cubic ordered Ga0.75Al0.25P in P-43m, point defect As_i, chemically ordered alloy, growth conditions giving the lowest formation energy, Δμ(As) = 0 eV with respect to elemental As
functional: r2SCAN with HSE06 band edges
remark: a lower state may be missing; not checked against measurements
defect formation energy ΔHD,q (q = +2, EF = EV): 2.95 eV
defect formation energy ΔHD,q (q = 0, EF = EV): 4.27 eV
defect formation energy ΔHD,q (q = -1, EF = EV): 5.53 eV

orthorhombic strontium bismuth tantalate in Cmc2_1, point defect Al_Ta, dopant-favourable growth limit, (Δμ_Al, Δμ_Ta) = (-6.73, -8.8) eV with respect to the elements
functional: r2SCAN with HSE06 band edges
remark: not checked against measurements
defect formation energy ΔHD,q (q = 0, EF = EV): 2.61 eV
defect formation energy ΔHD,q (q = -2, EF = EV): 4.83 eV
midgap formation energy: 1.06 eV

cubic ordered Mg0.25Zn0.75Se in P-43m, substitutional vanadium on the zinc site, alloy with ordered site occupancies, growth conditions best suited to forming the defect, μ_V − μ_V(elemental) = -0.44 eV, μ_Zn − μ_Zn(elemental) = 0 eV
functional: r2SCAN with HSE06 band edges
remark: an unsure finite-size correction; not checked against measurements
defect formation energy ΔHD,q (q = +3, EF = EV): 0.11 eV

α-silicon nitride, point defect Ti_Si, 6c site, 4 N neighbors, mean distance 1.74 Å, chemical potentials giving the lowest formation energy: Δμ(Ti) = -2.87 eV, Δμ(Si) = -1.6 eV (elemental references)
functional: r2SCAN with HSE06 band edges
remark: the defect may not keep this charge in a larger cell; an unsure finite-size correction; not checked against measurements
defect formation energy ΔHD,q (q = -4, EF = EV): 23.45 eV

paratellurite (tellurium dioxide), point defect Ir_Te, dopant-favourable growth limit, (Δμ_Ir, Δμ_Te) = (-0.66, -0.97) eV with respect to the elements
functional: r2SCAN with HSE06 band edges
remark: not checked against measurements
defect formation energy ΔHD,q (q = +2, EF = EV): 0.55 eV
defect formation energy ΔHD,q (q = +1, EF = EV): 1.55 eV
defect formation energy ΔHD,q (q = 0, EF = EV): 2.95 eV
defect formation energy ΔHD,q (q = -1, EF = EV): 4.83 eV
defect formation energy ΔHD,q (q = -2, EF = EV): 7.60 eV
defect formation energy ΔHD,q (q = -3, EF = EV): 10.33 eV

ordered Hf0.5Zr0.5O2 in P2_1, point defect Cr_i, ordered alloy, chemical potentials referenced to the elemental phases
functional: DFT-HSE06
remark: a lower state may be missing; an unsure finite-size correction; a hybrid suits this metal reservoir poorly; not checked against measurements
defect formation energy ΔHD,q (q = +5, EF = EV): -8.38 eV

wurtzite cadmium selenide, point defect Ir_Cd, dopant-favourable growth limit, (Δμ_Ir, Δμ_Cd) = (0, -0.83) eV with respect to the elements
functional: r2SCAN+rVV10 with HSE06 band edges
remark: the defect may not keep this charge in a larger cell; not checked against measurements
defect formation energy ΔHD,q (q = +3, EF = EV): 1.79 eV

rhombohedral barium titanate in R3m, point defect Sb_Ba, dopant-favourable growth limit, (Δμ_Sb, Δμ_Ba) = (0, -4.54) eV with respect to the elements
functional: r2SCAN with HSE06 band edges
remark: not checked against measurements
defect formation energy ΔHD,q (q = +3, EF = EV): -3.93 eV
defect formation energy ΔHD,q (q = +2, EF = EV): -2.91 eV
defect formation energy ΔHD,q (q = +1, EF = EV): -2.09 eV
midgap formation energy: -0.11 eV

cubic ordered Ga0.875Al0.125As in F-43m, point defect Mo_Ga, ordered alloy, lattice site 4a, coordination shell As ×4 at avg. 2.46 Å, best-case growth for forming this defect, Δμ(Mo) = -0.36 eV, Δμ(Ga) = -0.65 eV w.r.t. the pure elements
functional: r2SCAN with HSE06 band edges
remark: the defect may not keep this charge in a larger cell; not checked against measurements
defect formation energy ΔHD,q (q = -2, EF = EV): 5.74 eV

orthorhombic ordered Mg0.5Zn0.5O in Pmc2_1, point defect B_O, chemically ordered alloy, host site 2a with 2 Mg/2 Zn coordination, d_avg = 1.98 Å, in the growth limit that most favors the defect, μ_B = -2.01 eV and μ_O = -3.28 eV vs. the elements
functional: r2SCAN with HSE06 band edges
remark: an unsure finite-size correction; the host itself is unstable; the chemical potentials are unsure; not checked against measurements
defect formation energy ΔHD,q (q = +5, EF = EV): -5.21 eV

cubic ordered In0.25Al0.75As in P-43m, point defect Na_In, alloy with ordered site occupancies, growth conditions best suited to forming the defect, μ_Na − μ_Na(elemental) = -0.92 eV, μ_In − μ_In(elemental) = -0.66 eV
functional: r2SCAN with HSE06 band edges
remark: not checked against measurements
defect formation energy ΔHD,q (q = 0, EF = EV): 2.60 eV
defect formation energy ΔHD,q (q = -2, EF = EV): 4.11 eV
midgap formation energy: 1.96 eV

yttrium aluminum garnet (YAG), point defect Be_Y, dopant-favourable growth limit, (Δμ_Be, Δμ_Y) = (-4.85, -8.32) eV with respect to the elements
functional: r2SCAN with HSE06 band edges
remark: not checked against measurements
defect formation energy ΔHD,q (q = -1, EF = EV): 5.63 eV
midgap formation energy: 2.50 eV

m-zirconia, point defect B_Zr, Δμ_B = 0 eV, Δμ_Zr = 0 eV, relative to the elemental phases
functional: r2SCAN with HSE06 band edges
remark: not checked against measurements
defect formation energy ΔHD,q (q = +2, EF = EV): 4.99 eV

luzonite Ga3AlAs4 in P-43m, Cd on Al's site, an ordered alloy, in the growth that favours it most, with chemical potentials relative to the elements of -0.23 eV for Cd and -1.15 eV for Al
functional: r2SCAN with HSE06 band edges
remark: not checked against measurements
defect formation energy ΔHD,q (q = 0, EF = EV): 0.99 eV
defect formation energy ΔHD,q (q = -1, EF = EV): 1.13 eV
midgap formation energy: 0.29 eV

ferroelectric LiTaO3 in R3c, Cu on Ta's site, in the growth that favours it most, with chemical potentials relative to the elements of -0.47 eV for Cu and -8.51 eV for Ta
functional: r2SCAN with HSE06 band edges
remark: not checked against measurements
defect formation energy ΔHD,q (q = +4, EF = EV): 0.07 eV
defect formation energy ΔHD,q (q = +3, EF = EV): 0.67 eV
defect formation energy ΔHD,q (q = +2, EF = EV): 1.63 eV
defect formation energy ΔHD,q (q = +1, EF = EV): 3.24 eV
defect formation energy ΔHD,q (q = 0, EF = EV): 4.92 eV
defect formation energy ΔHD,q (q = -1, EF = EV): 6.16 eV

orthorhombic silicon carbodiimide nitride in Aea2, point defect Ru_C, using elemental reference phases for the atomic chemical potentials
functional: DFT-HSE06
remark: a hybrid suits this metal reservoir poorly; not checked against measurements
defect formation energy ΔHD,q (q = -2, EF = EV): 12.04 eV
defect formation energy ΔHD,q (q = -4, EF = EV): 22.65 eV

tetragonal ordered In0.5Al0.5P in P-4m2, point defect Rh_Al, using elemental reference phases for the atomic chemical potentials
functional: DFT-HSE06
remark: a lower state may be missing; a hybrid suits this metal reservoir poorly; not checked against measurements
defect formation energy ΔHD,q (q = +1, EF = EV): 1.52 eV
defect formation energy ΔHD,q (q = 0, EF = EV): 1.96 eV

antimonselite (antimony selenide), point defect C_Se, 4c site, 3 Sb neighbors, mean distance 2.87 Å, chemical potentials giving the lowest formation energy: Δμ(C) = 0 eV, Δμ(Se) = -0.48 eV (elemental references)
functional: r2SCAN+rVV10 with HSE06 band edges
remark: not checked against measurements
defect formation energy ΔHD,q (q = +4, EF = EV): 1.67 eV
defect formation energy ΔHD,q (q = +3, EF = EV): 2.21 eV
defect formation energy ΔHD,q (q = +2, EF = EV): 2.46 eV
defect formation energy ΔHD,q (q = +1, EF = EV): 3.19 eV
defect formation energy ΔHD,q (q = 0, EF = EV): 4.05 eV
defect formation energy ΔHD,q (q = -1, EF = EV): 4.50 eV

α-bismuth selenide, point defect La_Bi, dopant-favourable growth limit, (Δμ_La, Δμ_Bi) = (-4.78, 0) eV with respect to the elements
functional: r2SCAN+rVV10 with HSE06 band edges
remark: not checked against measurements
defect formation energy ΔHD,q (q = 0, EF = EV): 0.52 eV
midgap formation energy: 0.52 eV

m-hafnium oxide, point defect Rh_Hf, using elemental reference phases for the atomic chemical potentials
functional: DFT-HSE06
remark: an unsure finite-size correction; a hybrid suits this metal reservoir poorly; not checked against measurements
defect formation energy ΔHD,q (q = -5, EF = EV): 31.46 eV

Al4Sb3As in P-43m, interstitial Fe, an ordered alloy, in the growth that favours it most, with chemical potentials relative to the elements of -0.1 eV for Fe
functional: r2SCAN+rVV10 with HSE06 band edges
remark: a lower state may be missing; the defect may not keep this charge in a larger cell; not checked against measurements
defect formation energy ΔHD,q (q = -1, EF = EV): 4.01 eV

wurtzite CdS in P63mc, Gd on Cd's site, in the growth that favours it most, with chemical potentials relative to the elements of -3.68 eV for Gd and 0 eV for Cd
functional: r2SCAN+rVV10 with HSE06 band edges
remark: the guest's 4f shell is frozen; not checked against measurements
defect formation energy ΔHD,q (q = +1, EF = EV): -0.75 eV
midgap formation energy: 0.36 eV

Al8SbAs7 in F-43m, C on Al's site, an ordered alloy, on the 16e site with 3 As + 1 Sb neighbours at a mean 2.49 Å, in the growth that favours it most, with chemical potentials relative to the elements of 0 eV for C and -0.54 eV for Al
functional: r2SCAN with HSE06 band edges
remark: not checked against measurements
defect formation energy ΔHD,q (q = +1, EF = EV): 3.44 eV
defect formation energy ΔHD,q (q = 0, EF = EV): 4.58 eV
defect formation energy ΔHD,q (q = -1, EF = EV): 6.15 eV
midgap formation energy: 4.26 eV

monoclinic arsenic triselenide, point defect Co_i, with Δμ_Co = 0 eV relative to the elemental phase
functional: r2SCAN+rVV10 with HSE06 band edges
remark: a lower state may be missing; not checked against measurements
defect formation energy ΔHD,q (q = +3, EF = EV): -0.63 eV
defect formation energy ΔHD,q (q = +2, EF = EV): -0.93 eV
defect formation energy ΔHD,q (q = +1, EF = EV): -0.54 eV
defect formation energy ΔHD,q (q = 0, EF = EV): 0.77 eV
defect formation energy ΔHD,q (q = -1, EF = EV): 2.13 eV
defect formation energy ΔHD,q (q = -2, EF = EV): 4.07 eV